Computed values

reaction Ru(chd)(CO)3* → Ru(cyclo[CH2CHCHCHCHCH])(CO)3* + H* on Ru(0001) precovered with 3.8 NH per nm², 1.59 nm² cell, chd: 1,3-cyclohexadiene
functional: harmonic transition-state theory on optB88-vdW//rev-vdW-DF2
remark: the same calculation in rev-vdW-DF2 missed its lab check on clean surfaces' barriers; may be too fast, as any rise to the separated fragments isn't counted
log10 k_fwd (s⁻¹) at 200 °C: 7.6
log10 k_fwd (s⁻¹) at 300 °C: 8.7
log10 k_fwd (s⁻¹) at 400 °C: 9.5
base-10 logarithm of the reaction probability per incident gas molecule at 300 °C, if not blocked by the layer: 0.0

MoOCl2(ads) → MoCl2(ads) + O(ads) on the Mo(321) surface
functional: harmonic transition-state theory on RPBE//rev-vdW-DF2
log10 k_fwd (s⁻¹) at 200 °C: 10.3
log10 k_fwd (s⁻¹) at 300 °C: 10.8
log10 k_fwd (s⁻¹) at 400 °C: 11.1
common logarithm of the rate constant of the back reaction in s⁻¹ per site, at 300 °C and unit coverages: 5.3